amorphous InGaZnO₄ quenched at 3 K/ps, Zn atom (bonded to 4 O; 2.43 Å from the defect) at interstitial H (charge -1; as a hydroxyl; nearest metals Zn at 2.4 Å, Ga at 2.5 Å, In at 2.6 Å, In at 2.7 Å and Zn at 3.0 Å) | r²SCAN (remark: such values missed their lab check; a learned potential made the glass; it may ionize in a larger cell; metals trap two of the electrons, and in HSE06 such forms are almost never as stable as charge +1; includes a lasting rearrangement of the glass) | electric quadrupole interaction constant C_Q(⁶⁷Zn): 33.4 MHz | ηQ: 0.34